compound, space group, theory, modulus of rigidity [GPa], E-modulus [GPa]
Hf5ZrS8, No. 6, r²SCAN, 70, 172
Sr6C, Pnma, r2SCAN+D3, 8, 21
Ta2NbW5Os, C2/m, r²SCAN, 127, 331
Nb7S12F, No. 146, r2SCAN+rVV10, 45, 111
CaFe2Pt, No. 63, r²SCAN, 22, 60
RbNa2Cu3P2, No. 166, r²SCAN, 22, 55
Zr2Fe3Ni, No. 1, r²SCAN, 77, 195
Tl3In3SiS8, No. 9, r2SCAN+rVV10, 9, 24
YSc3Rh4Te4, No. 215, r2SCAN+rVV10, 53, 138
PdRuSbTe3, No. 4, r2SCAN+rVV10, 48, 124
TiV2Tc2Co, No. 131, r²SCAN, 99, 259
YZn2, No. 74, r²SCAN, 46, 115